PdCo (Cmcm, no. 63), (061) surface plane; RPBE; E_surf 1.48 J m-2